Formula  Space group  Method  Result
Ga3Al4Sb7(010)  Imm2  DFT-r2SCAN  specific surface energy 0.56 J m-2
PbCd2Zn4In8Se20  P1  DFT-HSE06  calculated minimum direct band gap 1.20 eV
AlVO4  C2/m  r2SCAN+rVV10  net magnetization 0.00 μ_B/atom
Rb2Cu2ZnSeS2  Pnma  r2SCAN+rVV10  ΔH_f -0.79 eV per atom